Computed values

HSE run on SrSnN2O8 (C2/m) finished: calculated band gap = 4.69 eV